Calculations on the Zr_Hf defect (6-fold site) in monoclinic hafnium vanadium tin antimonide Hf10VSnSb4 (space group #5) (1 in 20) with SCAN+rVV10 (remark: doubtful: it includes the strain energy of another functional's geometry) yield a substitution energy of -0.27 eV.